Simulation summary

Within r2SCAN, the SnAu2(101) surface (I4/mmm) (film thickness 13.6 Å) is found to have an average nearest-neighbor distance of 2.788 angstrom, a distance between the top and bottom atomic planes of the slab of 12.26 angstrom and a minimum nearest-neighbour distance of 2.753 angstrom. Within MS1, the Ti5S4(110) surface (I4/m) (film thickness 13.2 Å) (remark: doubtful: it includes the strain energy of another functional's geometry) is found to have a surface energy per unit area of 0.63 J/m². Substitutional In on the Ga site (InGa) in AlGa2Ca5 (Fmmm) (1 out of 8) was studied in HSE06, where its substitutional energy equals 0.17 eV. A thin film exposing the (010) face of IrTe5 (thickness of about 8 Å, with substitution of the outermost Te by S) was studied in HSE06, where its calculated bandgap equals 0.00 eV.